Computed values

DFT (r2SCAN) run on NiSi (Pnma, no. 62), Mo incorporated on the Si sublattice (Mo(Si)) (remark: not checked against measurements) finished: formation energy relative to the most stable Mo site in the extreme Ni-rich limit, where a native defect has zero formation energy = 0.15 eV, formation energy relative to the most stable Mo site in the extreme Si-rich limit, where a native defect has zero formation energy = 4.36 eV, relative formation energy of Mo (most stable site = 0) at chemical potentials midway between the two limits = 2.26 eV
DFT (r2SCAN) run on RuAl (Pm-3m, no. 221), Mo incorporated on the Al sublattice (Mo(Al)) (remark: not checked against measurements) finished: formation energy relative to the most stable Mo site in the extreme Ru-rich limit, where a native defect has zero formation energy = 0.00 eV, formation energy relative to the most stable Mo site in the extreme Al-rich limit, where a native defect has zero formation energy = 0.00 eV, relative formation energy of Mo (most stable site = 0) at chemical potentials midway between the two limits = 0.00 eV
RPBE run on TiSi2 (Fddd, no. 70), Mo incorporated on the Si sublattice (Mo(Si)), a shortest, b intermediate, c longest (remark: not checked against measurements) finished: formation energy relative to the most stable Mo site in the extreme Ti-rich limit, where a native defect has zero formation energy = 0.64 eV, formation energy relative to the most stable Mo site in the extreme Si-rich limit, where a native defect has zero formation energy = 5.69 eV, relative formation energy of Mo (most stable site = 0) at chemical potentials midway between the two limits = 3.17 eV